DFT results

We ran SCAN+rVV10 on In₂TeSe (Fmmm, No. 69) and found that its volume is 30.1 Å³ per atom. We ran PET-OMat-S (machine-learned potential) on La₂NdAg (I4/mmm, No. 139) and found that its volume is 31.7 Å³ per atom. When La₄Al₃In (C2/m, No. 12) is calculated with HSE06 hybrid DFT, the volume is 27.5 Å³ per atom. When Ni₉AlSn₂ (P4/mmm, No. 123) is calculated with N12, the volume is 12.0 Å³ per atom.